DFT results

lanthanum phosphide (LaP7) (P21/c), (10-2) surface by r2SCAN+rVV10 (remark: may be polar) -> surface energy 0.95 J/m²
GeSi2S6 (I-42d) by r2SCAN+rVV10 -> formation energy -0.63 eV per atom
NaRhSe2 (P-3m1) by HSE -> theoretical least direct gap 1.81 eV, theoretical band gap with spin-orbit coupling 1.49 eV
silver platinum selenide (AgPt2Se3) (P-3m1) by r2SCAN+rVV10 -> magnetic moment 0.00 μB per atom